BaSrTlTaO<sub>6</sub> in #216
functional: HSEsol
remark: doubtful: the cell and its end members may not have kept one structure
alloy formation enthalpy from the Fm-3m parent compounds Sr<sub>2</sub>TlTaO<sub>6</sub> and Ba<sub>2</sub>TlTaO<sub>6</sub>: 2.560 meV per atom